DFT-PBE predicts that AsTe in F-43m, #216 has a density of states within about 0.2 eV of the Fermi energy of 0.749 states/eV per atom, an average electron speed at the Fermi level of 6.597 10⁵ m/s and a ΔE relative to the B1 phase of 308.4 meV per atom. LAK predicts that L21 Co2FeIn (remark: doubtful) has a density of states within about 0.2 eV of the Fermi energy of 0.617 states/eV per atom and a spin polarization near EF of -51.60 %. PW91 gives Ge2Al2S5 in P-3m1, #164 (remark: doubtful) a density of states within about 0.2 eV of the Fermi energy of 0.033 states/eV per atom. DFT-r2SCAN predicts that a sheet of WNbS3Se (-0.75% uniaxial strain in its plane, at right angles to a shortest lattice vector) has a density of states within about 0.2 eV of the Fermi energy of 0.477 states/eV per atom. DFT (LDA) predicts that Zr4CN3 in Cmmm, #65 (-0.75% biaxial strain parallel to (001)) has a density of states within about 0.2 eV of the Fermi energy of 0.289 states/eV per atom. PBE+SOC predicts that WSiC2 in R3m, #160 (+2.25% [0001] uniaxial strain, lateral dimensions fixed) has a density of states within about 0.2 eV of the Fermi energy of 0.376 states/eV per atom and an average electron speed at the Fermi level of 3.370 10⁵ m/s. revTPSS gives HfTi2V2N5 in R-3m, #166 (uniaxial strain ε = +1.6% along [0001]) a density of states within about 0.2 eV of the Fermi energy of 0.498 states/eV per atom. optB88-vdW gives VN in P63mc (on the lattice of AlN) a density of states within about 0.2 eV of the Fermi energy of 0.878 states/eV per atom and an average electron speed at the Fermi level of 3.006 10⁵ m/s.